Simulation summary

When SrNb2C2 (P2/m) (-1% biaxial strain in the (010) plane) is calculated with DFT-r2SCAN, the atomic volume is 17.3 Å3/atom.